DyCuNiGe$_{2}$ (space group No. 119) by DFT-LDA (remark: doubtful) → density of states within about 0.2 eV of the Fermi level 3.533 states/eV per atom
carbon diselenide (CSe$_{2}$) (space group No. 136), sheared by +0.75% between the [110] and [001] axes by HSEsol → electron effective mass 1.20 m_e
AgBC$_{4}$PN$_{3}$ (space group No. 160), +2.4% strain applied along the [11$\bar{2}$0] axis by r2SCAN meta-GGA → energy relative to the unstrained cell 0.275 meV/atom, uniaxial stress, positive in tension 0.245 GPa
RuCo$_{3}$GeSi$_{3}$ (space group No. 146) by DFT-LDA → magnetic moment 0.1 μB/atom
Ag$_{2}$IrBr$_{6}$ (space group No. 148) by r²SCAN+D3(BJ) → density 6.284 g/cm³, mean distance to the nearest neighbour 2.556 Å, lattice constant a 6.844 Å, lattice constant c 17.34 Å, mean distance from the Br site to its first shell of neighbours 2.484 Å
SnGeTe2 (space group R-3m) by r2SCAN meta-GGA (remark: doubtful: the gap is so narrow that the bands may be crossed or inverted) → calculated band gap 0.1 eV
Fe$_{2}$Co$_{3}$Ga (space group No. 12) by PBEsol+DMFT → calculated band gap 0.0 eV
C$_{12}$H$_{24}$MnN$_{6}$O$_{2}$S$_{4}$ (space group No. 14) by rVV10 → calculated band gap 1.6 eV
HgTcF$_{6}$ (space group No. 12), sheared by +1.12% between the [001] and [010] axes by r²SCAN+D3(BJ) (remark: doubtful: the average over energy may be far from the value at the Fermi level itself, and can even change the other way) → density of states within about 0.2 eV of the Fermi level 1.426 states/eV per atom
C$_{9}$H$_{9}$ClN$_{2}$O$_{2}$ (space group No. 2), (001) biaxial strain, ε$_{∥}$ = +2.4%, ε$_{⊥}$ = 0 by r²SCAN+D3(BJ) → mean distance to the nearest neighbour 1.197 Å, shortest distance from Cl to its first shell of neighbours 1.748 Å, longest distance from Cl to its first shell of neighbours 1.748 Å
MnFe$_{2}$B$_{4}$ (space group No. 71) by SCAN+rVV10 → magnetic moment 0.8 μB/atom
mu-Nb6Co7 (space group R-3m) by PBEsol+DMFT → largest lasting moment of a d shell in the paramagnet 0.460 μB, largest instantaneous moment of a d shell 1.763 μB, mass enhancement of the quasiparticles 1.394
Ga$_{4}$NAs$_{2}$P (space group No. 160), at p = 2.5 GPa by r2SCAN meta-GGA → volume 19 Å³/atom
In$_{4}$BAs$_{3}$Sb$_{2}$ (space group No. 160), (11$\bar{2}$0) biaxial strain, ε = +1.5% by BEEF-vdW → energy relative to the unstrained cell 3.546 meV/atom, mean in-plane stress, positive in tension 1.316 GPa
TiMnIrRu (space group No. 131) by optB86b-vdW (remark: doubtful: it includes the strain energy of another functional's geometry) → formation energy -0.5 eV/atom
Co5Al4 (space group I4/mmm), -4.5% biaxial strain in the (001) plane by DFT (PBEsol) → strain normal to the (001) plane 5.331 %
Ti$_{7}$Te (space group No. 225), at p = 9 GPa by GFN1-xTB (tight binding) → volume 17 Å³/atom
C34H16 (space group P21/c) by r²SCAN+D3(BJ) → hole mass (harmonic mean over directions) 2.586 m_e
MgVCo$_{4}$Ga$_{2}$ (space group No. 123) by DFT (PBEsol) → density of states within about 0.2 eV of the Fermi level 0.795 states/eV per atom, spin polarisation near the Fermi level 47.00 %, largest spin moment on one atom 0.269 μB
K$_{4}$CuAgSbBi (space group No. 8), +1.5% strain applied along the [001] axis by DFT (PBEsol) → volume 33 Å³/atom
Fe$_{3}$AlN$_{4}$ (space group No. 160), (0001) biaxial strain, ε = +1.2% by DFT (PBEsol) → lattice constant a 3.045 Å, lattice constant c 28.79 Å, density 5.398 g/cm³, mean distance to the nearest neighbour 1.820 Å, shortest distance from Al to its first shell of neighbours 1.841 Å, longest distance from Al to its first shell of neighbours 1.952 Å
FrCs$_{2}$Ag$_{3}$Sb$_{2}$ (space group No. 166) by DFT (PBEsol) (remark: without LO-TO splitting) → highest zone-center phonon 200 cm-1
SrFeCr$_{2}$O$_{8}$ (space group No. 164) by PBEsol+DMFT → largest lasting moment of a d shell in the paramagnet 4.575 μB, largest instantaneous moment of a d shell 4.624 μB
VAu$_{7}$ (space group No. 139), fixed VPd$_{7}$ cell by PBEsol+DMFT → largest lasting moment of a d shell in the paramagnet 2.617 μB, largest instantaneous moment of a d shell 2.989 μB